DFT results

Calculations on GaInN2 (#156) with PET-OMat-S (machine-learned potential) yield a volume of 13.9 Å^3/atom.
Calculations on the (100) AlB2N2P surface (#44) (3.8 Å thick layer) with DFT (PBEsol) yield an E_surf of 2.34 J/m^2.
Calculations on the (110) B2 RhMn surface (4.2 Å thick layer) with DFT (PBEsol) yield a work function of 4.73 eV.
Calculations on the (010) surface of ZrTiN2 (C2/m) (4.7 Å film) with DFT (PBEsol) yield a work function of 3.08 eV.
Calculations on neutral lithium at an interstitial site in SnGe3Si2N8 (#44) (28-atom cell, μi = μi(pure element)) with DFT (LDA) (remark: doubtful: it includes the strain energy of another functional's geometry) yield a formation energy of 2.57 eV.
Calculations on Bi2LiNaO6 (#155) with SevenNet-l3i5+D3(BJ) (machine-learned potential) yield an enthalpy of formation of -1.21 eV/atom.
With WC, we obtain for a sulfur-on-bromine substitution in a sheet of BiInPBr (biaxial strain ε∥ = +2%, S doping level 25%) (remark: doubtful) a work function of 5.38 eV.
Calculations on a nitrogen-on-oxygen substitution (site 2 of 3) in ε-molybdenum trioxide (1 out of 24) with r²SCAN+rVV10 yield a lattice parameter a of 3.886 angstrom, a lattice constant b of 3.690 angstrom, a length of lattice vector c of 7.107 angstrom, a doped-site bond distance d_avg, averaged over the 2 nearest neighbours of 1.990 angstrom and a ΔV_atom/V_atom of 0.361 %.
Calculations on a hafnium-on-niobium substitution (site 1 of 2) in Nb2TiCN2 (#44) (doped with 25% hafnium) with DFT (PBEsol) yield a lattice parameter a of 3.092 angstrom, a lattice constant b of 4.379 angstrom, a length of lattice vector c of 9.281 angstrom, a doped-site bond distance d_avg, averaged over the 6 nearest neighbours of 2.204 angstrom and a ΔV_atom/V_atom of 1.600 %.
With DFT (PBEsol), we obtain for the (10-10) wurtzite zinc sulfide surface (10.0 Å thick layer) a valence band maximum below the vacuum level of 6.04 eV. In the lab, ZnS (phase not stated) shows an ionisation energy of 7.5 eV.
Calculations on AlGaLa2O6 (#148) with DFT (PBE) yield a lattice parameter a of 5.505 angstrom and a length of lattice vector c of 13.33 angstrom.
Calculations on a (110) film of InP (about 8 Å thick, with Sb for the outermost P) with GLLB-SC yield a calculated Eg of 1.11 eV.